First-principles data

formula & symmetry & theory & E$_{f}$ [eV per atom] \\
\hline
PdGe & P63/mmc & DFT-HSE06 & -0.5 \\
rhombohedral AgSmSe$_{2}$ & No. 166 & PET-OMat-S (machine-learned potential) & -1.2 \\
hexagonal HfSe$_{2}$ & No. 194 & HSE06+D3(BJ) & -1.3 \\
PbNiO3 & Pm-3m & DFT-HSE06 & -0.6 \\